* TiSi2O6 (C222), +1.2% biaxial strain in the (100) plane: GGA-PBE effective mass of electrons 2.75 m_e
* BeCd3S2Se2 (P3m1), +0.5% biaxial strain in the (11-20) plane: GLLB-SC effective mass of electrons 0.17 m_e
* VReSe4, two-dimensional structure, keeping the VReS4 lattice: GLLB-SC effective mass of electrons 0.51 m_e
* cubic sodium metaniobate: r2SCAN meta-GGA (remark: doubtful) effective mass of electrons 0.42 m_e
* langasite-type Ba3Ga3Si2NbO14: GGA-PBEsol effective mass of electrons 0.90 m_e
* orthorhombic lanthanum orthotantalate, applied [100]–[010] shear of +1.5%: GGA-PBEsol effective mass of electrons 1.48 m_e
* GaAl3P2As2 (No. 156): optB88-vdW effective mass of electrons 0.12 m_e
* beta-anhydrous magnesium chloride (No. 164): rVV10 effective mass of electrons 0.36 m_e
* MoO3 (Pna21), +0.75% shear strain between [001] and [010]: r2SCAN meta-GGA effective mass of electrons 0.50 m_e
* MgZnTe2 (No. 156): DFT-LDA effective mass of electrons 0.12 m_e
* TaPO5 (No. 15), keeping the VPO5 lattice: GGA-PBEsol effective mass of electrons 0.87 m_e
* Si2COS (No. 9), -2.4% axial strain along [010] at fixed cross-section: WC (remark: doubtful) effective mass of electrons 0.63 m_e
* Sc2In2AlN5 (No. 160): r2SCAN+rVV10 effective mass of electrons 0.45 m_e
* Al5P4As (No. 82): DFT-LDA (remark: doubtful) effective mass of electrons 0.31 m_e
* AgScF4 (No. 166): GGA-PBE effective mass of electrons 0.66 m_e
* Ga2Al2PAs3 (P-4m2), +0.5% biaxial strain in the (001) plane: r2SCAN meta-GGA (remark: doubtful) effective mass of electrons 0.21 m_e
* Zn3S2Se (No. 156), +1.2% (11-20) biaxial strain: GGA-PBE effective mass of electrons 0.14 m_e
* t-zirconium(IV) oxide: r2SCAN meta-GGA effective mass of electrons 0.85 m_e
* Ca2ZrTiO6 (Fm-3m): LAK effective mass of electrons 0.67 m_e
* LaScB2O6 (No. 148), [11-20] axis strained uniaxially by -1.5%: GGA-PBEsol (remark: doubtful) effective mass of electrons 2.94 m_e
* Pb3MgSnS5 (I4mm), +3% biaxial strain in the (100) plane, other dimensions held: GGA-PBEsol effective mass of electrons 0.27 m_e
* HSe (P41212): rev-vdW-DF2 effective mass of electrons 0.61 m_e
* cubic strontium hafnium oxide: rSCAN effective mass of electrons 0.48 m_e
* BaSrTi2O6 (Cm), +3% shear strain between [100] and [010]: optB86b-vdW effective mass of electrons 0.65 m_e